formula	space group	case	theory	remark	result
RhCl2 on CO-precovered Rh(211) (5.6 CO/nm²)	-	surface cell area 1.07 nm²	rev-vdW-DF2	this method missed its lab check on clean surfaces	formation energy (against Rh(s), HCl(g) and H2(g)) -1.94 eV; change in adsorption energy from the clean surface (positive if weaker) 0.48 eV
atomic N adsorbed on Si-terminated Mo5Si3(110)	-	-	rev-vdW-DF2	this method missed its lab check	formation energy (against NH3(g) and H2(g)) -0.14 eV
Ni(CH3NC(CH3)NCH2) surface species on NiAl(110) whose outermost layer consists of Al and Ni atoms	-	-	RPBE//rev-vdW-DF2	the same calculation in rev-vdW-DF2 missed its lab check	formation energy (against Ni(s), CH4(g), NH3(g) and H2(g)) 6.39 eV
cyclo[C(CH(CH3)2)CH(O)CHC(CH3)CHCH] adsorbed on Ru(0001)	-	-	rev-vdW-DF2	this method missed its lab check	formation energy (against CH4(g), H2O(g) and H2(g)) 6.67 eV
amorphous indium gallium zinc oxide (In:Ga:Zn = 3:1:1 in atomic ratio) with interstitial chlorine	-	at a site where it rests at charge -1 as a chloride ion, with Cl bonded to In at 2.56 Å, Zn at 2.85 Å, In at 2.93 Å, Fermi level at the conduction band minimum, against ½Cl2	HSE06 (relaxed in HSE06)	a learned potential made the glass; not checked against measurements; one site in one model; includes a lasting rearrangement of the glass	formation energy (charge -1) -0.39 eV
H_i point defect near the interface of a-HfO2 on a-In3GaZn2O8	-	6.3 Å from interface 1 in a-In3GaZn2O8, bonded to 1 O for q = +1 and to 2 In for q = -1, E_F at the VBM of a-In3GaZn2O8, relative to H2 molecules	DFT-HSE06	one site in one model; not checked against measurements	formation energy (charge +1) -2.86 eV; formation energy (charge 0) 2.31 eV
peroxide state of self-trapped holes (charge +2) in amorphous Ga-Zn oxide with cation ratio Ga:Zn = 5:1	-	on atoms within a few Å of an O site at the top of the valence band, originally bonded to Ga at 1.90 Å, Ga at 1.90 Å, Zn at 2.07 Å, Ga at 2.29 Å, Fermi level at the conduction band minimum, against the perfect film	HISS	a learned potential made the glass; not checked against measurements, and a related check on crystals missed; one site in one model	formation energy (charge +2) 5.68 eV
interstitial O2 molecule in amorphous In-Ga-Zn oxide (In:Ga:Zn = 4:1:1)	-	next to a cavity, relaxed structure at charge 0: triplet-state O2, first O not metal-bound, second O bound to In at 2.48 Å, E_F = E_C, O2 gas reference	DFT-HSE06	a learned potential made the glass; not checked against measurements, and a related check on crystals missed; without dispersion; one site in one model	formation energy (charge 0) 1.56 eV
SiCl2F/CoSi(100) with mixed Co/Si termination	-	-	RPBE//rev-vdW-DF2	the same calculation in rev-vdW-DF2 missed its lab check	formation energy (against HF(g), SiH4(g), HCl(g) and H2(g)) -3.10 eV
V_O defect in amorphous In-Ga-Zn oxide, In/Ga/Zn = 1/1/4	-	mean over 3 sites with 1 In + 1 Ga + 1 Zn around the O site, Fermi level at the conduction band minimum, against ½O2	DFT-HSE06	a learned potential made the glass; not checked against measurements	formation energy (charge +2) 3.44 eV
amorphous In2O3 containing one interstitial N2 molecule	-	void-adjacent site, q = 0 geometry: N2 molecule, no metal bond on one N, d(N–In) = 2.58 Å for the other, E_F = E_CBM, referenced to gas-phase N2	HSE06 (relaxed in HSE06)	a learned potential made the glass; not checked against measurements; without dispersion; one site in one model; includes a lasting rearrangement of the glass	formation energy (charge 0) 1.60 eV
chlorine substituting for oxygen in amorphous InGaZnO4	-	½Cl2 and ½O2 reservoirs, electron chemical potential at the CBM, O site with Ga/Zn/In bonds of 1.86/1.97/2.21 Å in the defect-free cell	DD-PBE0	a learned potential made the glass; not checked against measurements; one site in one model; includes a lasting rearrangement of the glass	formation energy (charge -1) 3.27 eV
cyclo[CH(SiCl2)CHCHCHCH] adsorbed on Ni/Si-terminated NiSi(111)	-	-	optB88-vdW//rev-vdW-DF2	the same calculation in rev-vdW-DF2 missed its lab check	formation energy (against HCl(g), SiH4(g), CH4(g) and H2(g)) 1.98 eV
N(CH3)2 on Si-terminated tetragonal WSi2(112)	-	-	r2SCAN+rVV10//rev-vdW-DF2	the same calculation in rev-vdW-DF2 missed its lab check	formation energy (against CH4(g), NH3(g) and H2(g)) 0.71 eV
AlHF adsorbed on the Ir (111) facet	-	-	RPBE//rev-vdW-DF2	the same calculation in rev-vdW-DF2 missed its lab check; a bond is so stretched that an adsorbate may be little more than its pieces	formation energy (against Al(s) and HF(g)) -3.42 eV
SiI2OCH(CH2N(CH3)2)(CH3) adsorbed on Si-terminated NiSi2(111)	-	-	r2SCAN+rVV10//rev-vdW-DF2	the same calculation in rev-vdW-DF2 missed its lab check	formation energy (against CH4(g), NH3(g), H2O(g), SiH4(g), HI(g) and H2(g)) 0.79 eV
Os	P63/mmc, hexagonal	neutral Os vacancy (Va_Os)	DFT-r2SCAN	not checked against measurements	formation energy 3.27 eV
CH3CC adsorbed on Si-terminated IrSi(011) (axes b < a < c)	-	-	rev-vdW-DF2	this method missed its lab check	formation energy (against CH4(g) and H2(g)) 3.51 eV
an interstitial H2 molecule in amorphous Ga-Zn oxide (Ga:Zn = 1:2)	-	mean over sites beside voids, Fermi level at the conduction band minimum, against H2 gas	DFT-HSE06	a learned potential made the glass; not checked against measurements	formation energy (charge 0, where H2 stays whole) 0.07 eV
O vacancy near the interface of SiO2 on the polar faces of GaN	-	depth 1.4 Å in a-SiO2 from interface 2 with the N face (000-1) of GaN, site with 2 Si neighbours, E_F = E_V(GaN), referenced to isolated O2 molecules	HISS	one site in one model; not checked against measurements	formation energy (charge +1) 3.69 eV; formation energy (charge 0) 5.24 eV
flake-C13 adsorbed on Mo(321)	-	flake-C13: three fused rings of six bare carbon atoms, around one that they share	r2SCAN+rVV10//rev-vdW-DF2	the same calculation in rev-vdW-DF2 missed its lab check	formation energy (against CH4(g) and H2(g)) 19.01 eV
F_O in amorphous In-Ga-Zn-O (In:Ga:Zn = 5:1:6)	-	at an O site originally bonded to Zn at 1.97 Å, In at 2.05 Å, In at 2.12 Å, Zn at 2.33 Å, Fermi level at the conduction band minimum, against ½F2 and ½O2	DFT-HSE06	a learned potential made the glass; not checked against measurements; one site in one model	formation energy (charge +1) -1.32 eV
F_O in amorphous In-Ga-Zn-O (In:Ga:Zn = 3:1:2)	-	Fermi level at the conduction band edge, reference states ½F2 and ½O2, oxygen site with original nearest neighbors Ga (1.80 Å) and In (2.07, 2.24 Å)	DFT-HSE06	a learned potential made the glass; not checked against measurements; one site in one model; the ion has left its site, so it's more like an interstitial near a neutral vacancy	formation energy (charge -1) 0.17 eV
Al(N(CH3)3) adsorbed on Al-terminated Al3Ta(110)	-	-	rev-vdW-DF2	this method missed its lab check	formation energy (against Al(s), CH4(g), NH3(g) and H2(g)) 2.25 eV